Calculated properties

| compound | symmetry | theory | theoretical E_gap [eV] |
|---|---|---|---|
| trigonal Ba₃Sc₂ZrO₉ | No. 164 | HSE06 | 0.00 |
| trigonal PtAgBi₂ | No. 164 | HSEsol | 0.00 |